Simulation summary

With r2SCAN+rVV10, we obtain for the band of the torsion of OH bonded to Si (the higher in wavenumber of 2 such; one mode per cell) at the reacting site after the step O-H* + MoO2Cl2 → O-MoO2Cl* + HCl on Si(111), with one OH on each top Si atom (1.2 nm² cell) (remark: not checked against measurements; an idealized termination; the product may have lower forms) an integrated IR absorption intensity per cell, polarised along the surface normal of 0.7 km/mol. Calculations on the band of the O-H stretch of OH bonded to two Al (3 modes per cell) at the reacting site after the step O-H* + HfI4 → O-HfI3* + HI on hydroxylated alpha-Al₂O₃ (0001) carrying 15.3 × 10¹⁴ bridging OH/cm² (1.4 nm² supercell) with PBEsol (remark: not checked against measurements; the product may have lower forms; rough, from few k-points) yield an infrared intensity per cell, sum of the two in-plane polarizations of 170 km/mol. With r2SCAN+rVV10, we obtain for the band of the bend of OH bonded to Si (mixed with the Si-O stretch of OH bonded to Si; the 2nd highest in wavenumber of 3 such; one mode per cell) at the reacting site before the step (O)2Hf(NEtMe)2* + H2O → (O)2Hf(NEtMe)(OH)* + HNEtMe (earlier: Hf(NEtMe)4 binds at O-H and loses NEtMe as HNEtMe, then the grafted group loses NEtMe as HNEtMe to another O-H) on SiO₂ (amorphous, surface OH: 4.1 nm⁻²) (1.5 nm² supercell) (remark: not checked against measurements; one small patch, and a learned potential made the glass) an integrated IR absorption intensity per cell, polarised along the surface normal of 26 km/mol. With HSE06-D3(BJ), we obtain for the band of the rock of NH2 bonded to Si (one mode per cell) at the reacting site after the step N-H* + SiMe3(NMe2) → N-SiMe3* + HNMe2 on β-Si₃N₄(101̄0) with NH₂ and NH coverages of 4.5 and 4.5 nm⁻² (1.3 nm² supercell) (remark: not checked against measurements; the product may have lower forms) an integrated IR absorption intensity per cell, polarised along the surface normal of 6.6 km/mol. With rev-vdW-DF2, we obtain for the band of the antisymmetric C-H stretch of CH3 bonded to N (the higher in wavenumber of 2 such; 4 modes per cell) at the reacting site after the step O-H* + Hf(NMe2)4 → O-Hf(NMe2)3* + HNMe2 on OH-functionalized 4H-SiC(0001) with one group per top-layer Si atom (1.0 nm² supercell) (remark: not checked against measurements; an idealized termination; the product may have lower forms) an integrated IR absorption intensity per cell, polarised along the surface normal of 7.1 km/mol. Calculations on the band of the symmetric Sn-C stretch of CH3 bonded to Sn (one mode per cell) at the reacting site before the step O-SnMe3* + H2O → O-SnMe2(OH)* + CH4 (earlier: SnMe4 binds at O-H and loses Me as CH4) on InGaZnO₄ (amorphous, surface OH: 6.9 nm⁻²) (1.2 nm² supercell) with r2SCAN+rVV10 (remark: not checked against measurements; one small patch, and a learned potential made the glass) yield an integrated IR absorption intensity per cell, polarised along the surface normal of 3.5 km/mol. Calculations on the band of the rock of CH3 bonded to N (the 2nd highest in wavenumber of 3 such; one mode per cell) at the reacting site before the step SiMe3* → SiMe2* + Me* (earlier: SiMe3(NMe2) dissociates at its bond to NMe2) on bare Al(111) (1.1 nm² cell) with r2SCAN+rVV10 (remark: not checked against measurements) yield an integrated IR absorption intensity per cell, polarised along the surface normal of 0.3 km/mol. With rev-vdW-DF2, we obtain for the band of the symmetric W-O stretch of O bonded to three W (one mode per cell) at the reacting site after the step MoO2Cl2 → MoOCl2* + O* on adsorbate-free W(110) (1.1 nm² supercell) (remark: not checked against measurements; the product may have lower forms) an integrated IR absorption intensity per cell, polarised along the surface normal of 1.3 km/mol. Calculations on the band of the antisymmetric Si-C stretch of CH3 bonded to Si (mixed with the rock of CH3 bonded to Si; 2 modes per cell) at the reacting site after the step SiMe3(NMe2) → SiMe3* + NMe2* on adsorbate-free Rh(111) (1.0 nm² supercell) with r2SCAN+rVV10 (remark: not checked against measurements; the product may have lower forms) yield an integrated IR absorption intensity per cell, polarised along the surface normal of 0.3 km/mol. With rev-vdW-DF2, we obtain for the band of the bend of CH bonded to two C and two Mo (mixed with the C-C stretch of CH bonded to two C and two Mo; C-C stretch of CH bonded to two C and Mo; the 2nd highest in wavenumber of 7 such; one mode per cell) at the reacting site before the step C5H5* + H* → CpH (earlier: CpH dissociates at a bond to H) on bare Mo(110) (1.1 nm² cell) (remark: not checked against measurements) an integrated IR absorption intensity per cell, polarised along the surface normal of 0.0 km/mol. With rev-vdW-DF2, we obtain for the band of the antisymmetric C-H stretch of CH3 bonded to Si (6 modes per cell) at the reacting site after the step O-H* + SiMe3(NMe2) → O-SiMe3* + HNMe2 on HfO₂ (amorphous, surface OH: 6.7 nm⁻²) (1.2 nm² supercell) (remark: not checked against measurements; one small patch, and a learned potential made the glass; the product may have lower forms) an integrated IR absorption intensity per cell, polarised along the surface normal of 30 km/mol. Calculations on the band of the Ir-O stretch of O bonded to C and Ir (one mode per cell) at the reacting site before the step OMe* + H* → MeOH (earlier: MeOH dissociates at a bond to H) on adsorbate-free Ir(111) (1.0 nm² supercell) with r2SCAN+rVV10 (remark: not checked against measurements) yield an integrated IR absorption intensity per cell, polarised along the surface normal of 14 km/mol. With PBEsol, we obtain for the band of the Al-N stretch of NH2 bonded to Al and Hf (2 modes per cell) at the reacting site after the step N-H* + N-Hf(NH2)3* → (N)2Hf(NH2)2* + NH3 (earlier: HfCl4 binds at N-H and loses Cl as HCl, then NH3 replaces the grafted group's Cl with NH2, releasing HCl (three times)) on AlN(10-10), with one NH2 on each top Al and one H on each top N (0.9 nm² cell) (remark: not checked against measurements; the product may have lower forms) an integrated IR absorption intensity per cell, polarised along the surface normal of 7.9 km/mol. Calculations on the band of the N-H stretch of weakly hydrogen-bonded NH bonded to Ga and Si (one mode per cell) at the reacting site after the step N-H* + SiMe3(NMe2) → N-SiMe3* + HNMe2 on GaN(10-10), with one NH2 on each top Ga and one H on each top N (1.0 nm² cell) with rev-vdW-DF2 (remark: not checked against measurements; the product may have lower forms) yield an integrated IR absorption intensity per cell, polarised along the surface normal of 1.5 km/mol. Calculations on the band of the wag of H bonded to Ru and Si (the lower in wavenumber of 2 such; one mode per cell) at the reacting site before the step SiH3* → SiH2* + H* (earlier: SiH4 dissociates at its bond to H) on adsorbate-free Ru(0001) (1.0 nm² supercell) with PBEsol (remark: not checked against measurements; other bonds also changed, which the equation doesn't show) yield an integrated IR absorption intensity per cell, polarised along the surface normal of 0.0 km/mol. Calculations on the band of the rock of CH3 bonded to N (mixed with the antisymmetric deformation of CH3 bonded to N; the highest in wavenumber of 3 such; 3 modes per cell) at the reacting site after the step O-H* + Hf(NMe2)4 → O-Hf(NMe2)3* + HNMe2 on Si₀.₅Ge₀.₅(100) in which the dimer Si carries OH and the dimer Ge carries H, alternating sides along the row (1.2 nm² supercell) with rev-vdW-DF2 (remark: not checked against measurements; one random arrangement of the alloy; the product may have lower forms) yield an integrated IR absorption intensity per cell, polarised along the surface normal of 10 km/mol.